Simulation summary

gaseous Sn(triaz)2, triaz: 1,3-diisopropyltriazenido by PBE0-D3(BJ) => molecular dipole moment 0.02 D, highest occupied molecular orbital (HOMO) energy -5.88 eV, calculated ΔE_HOMO-LUMO 5.03 eV, zero-point vibrational correction 1073.6 kJ/mol, S° at T = 298 K 688 J/(mol K), harmonic wavenumber of the strongest infrared band 1453 cm-1
layered hexagonal phase of GaN with a lanthanum cation fraction of 16.7%, constrained to stay flat, epitaxial constraint: wurtzite-phase (0001), biaxial strain +1%, single quasirandom configuration, Ga40La8N48 by r2SCAN+rVV10 (remark: not checked against measurements) => ΔE relative to the wurtzite film 422.4 meV per formula unit